When the aqueous-phase ligand exchange equilibrium [Cr(H₂O)₆]³⁺ + C₂H₇NO ⇄ [Cr(C₂H₇NO)(H₂O)₅]³⁺ + H₂O (ligand, in any protonation state: ethanolamine) is calculated with ωB97M-V/C-PCM//B3LYP-D4 with no outer waters (remark: the same calculation in ωB97M-V/SMD missed its lab check), the log10 of the binding constant at 25 °C is 16.5.
When the reaction Si-O + HF → Si-F + H-O of one molecule with one Si-O bond in Si₃₀B₈O₇₂ model of borosilicate glass with four B for every 15 Si (lowest found in a search over such bonds) is calculated with r2SCAN+rVV10 (remark: this method missed its lab check on reaction energies; the glass is a bond-switching model), the reaction energy (from the free gas and the empty glass, negative if favourable) is -1.05 eV.
We ran RPBE//rev-vdW-DF2 on HCOOH* → HCOO* + H* on Mo(110) precovered with 10.7 O/nm² (1.12 nm² cell) (remark: not checked against measurements; the layer rearranges into a lower form than its reference; the layer has a lower arrangement that the search missed) and found that its reaction energy (each species adsorbed separately) is -0.99 eV.
When rearranged NH₂/NH-terminated amorphous Si₃N₄ after replacement of 2.6 NH₂/nm² with Br (1.16 nm² cell) is calculated with RPBE//r2SCAN+rVV10 (remark: one patch of a glass that a learned potential made), the shift of the vacuum level from the unmodified surface (against the potential deep in the slab) is 0.91 eV.
We ran r2SCAN+rVV10 with PBEsol's Born charges and ε∞ on perovskite-type BaSnO₃ ((111) film at -2% biaxial strain, space group R-3m, pseudocubic axes a ≤ b ≤ c, single domain at 0 K and fixed strain) (remark: not checked against measurements) and found that its lowest principal static permittivity is 16.2, its middle principal static permittivity is 16.3 and its highest principal static permittivity is 18.4.
When the aqueous cleavage of the Zn-O bond of Zn(OH)(H2O)2-OGa(OH)2(H2O) (a cluster model of an oxide of In, Ga, Zn or Sn, such as IGZO or ITO) by F⁻ (3 further explicit waters, etchant at 1 mol/L, a path on which the metal first binds the new group) is calculated with r2SCAN-D4/SMD//B3LYP-D4 (remark: this method missed its lab check; the metal has fewer neighbors than in many solids, so may react far more easily than its film; the metal may hold too few waters; ωB97M-V's barriers on metals are below measured ones; forms with a further bridge, which can be much lower, were left out), the Gibbs energy barrier at 25 °C (largest rise from the reactants or any minimum reached first) is 28.1 kJ/mol and the log10 of the Eyring rate per bond in s⁻¹ (25 °C, 1 mol/L of etchant) is 7.9.
When a Ga atom (bonded to 4 O; 2.99 Å from the defect) at an O vacancy holding two H (charge 0; as two H on metals; the missing O was bonded to 2 In and 1 Ga; nearest metals Ga at 1.9 Å, In at 2.0 Å, In at 2.5 Å, Zn at 3.1 Å and Ga at 3.4 Å) in amorphous InGaZnO4 (cooled at 3 K/ps) is calculated with r²SCAN (remark: not checked against measurements; a learned potential made the glass; with the core hole its sign may differ), the initial-state Ga 1s binding-energy shift (relative to its element's mean in the defect-free film) is 0.14 eV and the initial-state Ga 1s binding-energy shift (relative to the same atom without the defect) is -0.02 eV.
When the gas-phase dissociative electron attachment e⁻ + AlCl(NMe2) → Al(NMe2) + Cl⁻ is calculated with r2SCAN-D4//ωB97X-D3(BJ) (remark: not checked against measurements), the thermochemical threshold energy at 0 K is 0.06 eV.
When CHCN adsorbed on Hf/N-terminated HfN(100) is calculated with optB88-vdW//rev-vdW-DF2 (remark: the same calculation in rev-vdW-DF2 missed its lab check; the program warned about an electronic state), the formation energy (against CH4(g), NH3(g) and H2(g)) is 1.88 eV.
When EtCOOH adsorbed on amorphous SiO2 with 4.1 F per nm² (coverage 0.69 per nm², intact) is calculated with r2SCAN+rVV10 (remark: one small patch, and a learned potential made the glass; the surface is metastable, as it has a lower form), the deformation energy of the surface is 0.09 eV, the deformation energy of the adsorbate is 0.03 eV, the interaction energy of the deformed adsorbate and surface is -0.85 eV and the nonlocal dispersion term of the adsorption energy is -0.46 eV.
We ran rev-vdW-DF2 on Ru(chd) adsorbed on Ru(10-15) (chd: 1,3-cyclohexadiene) (remark: this method missed its lab check) and found that its formation energy (against Ru(s), CH4(g) and H2(g)) is 3.90 eV.
When the reaction O-H* + Hf(NMe2)4 → O-Hf(NMe2)3* + HNMe2 (Hf(NMe2)4 = tetrakis(dimethylamido)hafnium) at a full inhibitor layer of bis(dimethylamino)dimethylsilane (bound by SiMe2(NMe2)2 + H* → SiC4H12N* + C2H7N; 1.8 per nm²), less one molecule per cell, on amorphous Al₂O₃ surface with an OH density of 7.2 nm⁻² (1.11 nm² cell, gas at 10 Pa) is calculated with transition-state theory on rev-vdW-DF2//r2SCAN+rVV10 (remark: not checked against measurements; crowded by its periodic images; one patch of a glass that a learned potential made; other bonds change too; the slab has a lower form; with estimated vibrations), the log10 of the net rate per site in s⁻¹, ignoring competing reactions (150 °C) is 4.1, the log10 of the net rate per site in s⁻¹, ignoring competing reactions (250 °C) is 4.1 and the log10 of the net rate per site in s⁻¹, ignoring competing reactions (350 °C) is 4.0.
When H interstitial in amorphous In-Ga-Zn-O (In:Ga:Zn = 3:1:2) is calculated with HISS (remark: a learned potential made the glass; not checked against measurements), the standard deviation over sites of the transition level (+1/-1, counting only the hydride at -1) is 0.21 eV.
We ran B2GP-PLYP-D3(BJ)//ωB97X-D3(BJ) on the gas-phase ion-pair formation e⁻ + MoO2Cl(OtBu) → MoO2Cl⁻ + OtBu⁺ (rearranged) + e⁻ (remark: not checked against measurements; a ground state's spin is unsure) and found that its thermochemical threshold energy at 0 K is 8.15 eV.
When the 12 non-hydroxyl O atoms (those within 4 Å of the defect) at interstitial H (charge -1; as a hydroxyl; nearest metals Ga at 2.4 Å, Ga at 2.4 Å, Zn at 2.9 Å, Ga at 2.9 Å and Ga at 3.3 Å) in amorphous Ga-Zn-O with Ga:Zn = 5:1 is calculated with r²SCAN (remark: not checked against measurements; a learned potential made the glass; metals trap two of the electrons, and in HSE06 such forms are almost never as stable as charge +1; without the cell's charged background, about 0.2 eV higher per unit of positive charge), the mean initial-state O 1s binding-energy shift (relative to the same atoms without the defect) is -0.03 eV.
When F-43m 3C-SiC with In impurities filling 3.12% of the C sites (N_In = 1.5×10²¹ cm⁻³) (periodic array of neutral dopants, at the undoped r2SCAN lattice, no spin-orbit coupling) is calculated with HSE06 on r2SCAN geometries (remark: not checked against measurements), the shift on doping of the lowest level into which the valence band edge splits (majority spin) is -0.299 eV, the spectral weight of the lowest level into which the valence band edge splits (majority spin) is 80 %, the shift on doping of the second-lowest level into which the valence band edge splits (majority spin) is 1.650 eV and the spectral weight of the second-lowest level into which the valence band edge splits (majority spin) is 15 %.